First-principles data

* amorphous InGaZnO4 generated with a cooling rate of 3 K/ps, O atom (bonded to 4 In at 2.14 to 2.27 Å), defect-free, quenched sample 1: HSE06 on r²SCAN geometries (remark: such values missed their lab check; a learned potential made the glass; the sign means little, as η is near 1) quadrupole coupling C_Q of ¹⁷O -2.66 MHz